We ran PBEsol+U on Ba2BiIrO6 (space group P-1) and found that its static permittivity is 51.6.